Computed values

a free-standing (001) film of 6 cation layers cut from tetragonal (P42/nmc) ZrO2, indexed on a 3.6 × 3.6 × 5.2 Å cell, with 1 NH3 taken up on each face per 26 Å² cell by HSE06 on r²SCAN+rVV10 geometries (remark: not checked against measurements) -> bulk energy of the parent phase with respect to monoclinic P21/c bulk 95.3 meV per cation
freestanding (100)-oriented tetragonal HfO2 (P42/nmc) thin film with a thickness of 8 cation layers, planes indexed using lattice constants 3.6, 3.6, 5.2 Å, after adsorption of 3 HF on each face of the 37 Å² cell by LDA on r²SCAN+rVV10 geometries (remark: not checked against measurements) -> bulk energy of the parent phase with respect to monoclinic P21/c bulk 114.6 meV per cation